formula; symmetry; system; functional; remark; result
Al3PAs2; P3m1; +1.5% biaxial strain in the (0001) plane, other dimensions held; WC; -; "strain energy E_s 5.684 meV per atom; avg. in-plane stress (+ = tension) 2.673 GPa"
Sb2Se2Te; -; ultrathin sheet, -3% biaxial strain in its plane; PBE; -; "strain energy E_s 14.71 meV per atom; average in-plane stress (tensile positive) -2.790 N/m"
hexagonal zinc sulfide; -; -1.5% biaxial strain in the (0001) plane; SCAN; -; "strain energy E_s 5.338 meV per atom; avg. in-plane stress (+ = tension) -2.631 GPa"
potassium telluride; Fm-3m; +4.5% shear strain between [001] and [110]; AM05; -; "strain energy E_s 1.893 meV per atom; shearing stress (τ) 0.294 GPa"
In3GaTeSe3; P3m1; +2.4% biaxial strain in the (0001) plane, other dimensions held; PBE+D3(BJ); -; "strain energy E_s 7.095 meV per atom; avg. in-plane stress (+ = tension) 1.751 GPa"
zinc-blende aluminum nitride; -; +2.4% uniaxial strain along [111]; PW91; -; "strain energy E_s 7.768 meV per atom; tension-positive uniaxial stress 9.631 GPa"
Zr2TaN3; I4/mmm; +4.5% uniaxial strain along [100]; r²SCAN; doubtful; strain energy E_s 20.31 meV per atom
NiCo2RuSi4; R-3m; -3.6% uniaxial strain along [11-20], other dimensions held; MACE-MPA-0 (machine-learned potential); -; "strain energy E_s 16.23 meV per atom; tension-positive uniaxial stress -13.78 GPa"